Calculated properties

cubic GaAl3Ru4V4Nb4 [P-43m, no. 215] / r2SCAN meta-GGA / D(E) averaged from about 0.4 eV below to about 0.4 eV above E_F 0.176 states/eV per atom / spin polarization near the Fermi level -27.34 % / max. atomic spin moment m_s 2.333 μ_B
rhombohedral Ca4S3 [R-3m, no. 166] / r2SCAN+SOC / D(E) averaged from about 0.2 eV below to about 0.2 eV above E_F 0.171 states/eV per atom
monoclinic S (elemental sulfur) [C2/c, no. 15], [010]–[001] shear strain: +4.5% / TM / electron effective mass m* 0.54 m0
cubic Cu2RbCsH4 [F-43m, no. 216] / HSE06 hybrid DFT / crystal density 4.595 g/cm³ / mean NN distance 2.118 Å / lattice parameter along the a axis 7.965 Å / mean distance d_avg of the 20 nearest atoms from the Cs site 3.361 Å